First-principles data

Formula	Space group	Case	Theory	Shortest C-Ru interatomic distance [Å]	C offset from the nearest ideal Ru position [Å]	Jump length λ of the carbon atom [Å]
Ru	P63/mmc	C migration by the interstitial mechanism, at the highest saddle for diffusion in three dimensions, C next to 4 Ru	DFT (r2SCAN)	1.83	1.52	1.64